Calculated properties

At the PET-MAD level, a (011) slab of CaZn2 [Imma, No. 74] shows an E_TS for NH3 dissociation (relaxed and evaluated with an ML potential) of 0.31 eV, an adsorption energy of intact NH3 from a machine-learned potential, with geometries optimized by the same potential of -0.82 eV and a co-adsorption energy of neighbouring NH3 fragments from a machine-learning interatomic potential at its own optimised geometries of -0.74 eV.